* Ag4O4Si in P42/n, no. 86: DFT (r2SCAN) valence-band separation E_v1 − E_v2 0.00 eV
* TlTaO3 in P-31c: r2SCAN+rVV10 valence-band separation E_v1 − E_v2 0.22 eV
* HgI6Y2 in P-31m, no. 162: r2SCAN+rVV10 valence-band separation E_v1 − E_v2 1.13 eV
* Ba3O6Te in R-3, no. 148: DFT (r2SCAN) valence-band separation E_v1 − E_v2 0.00 eV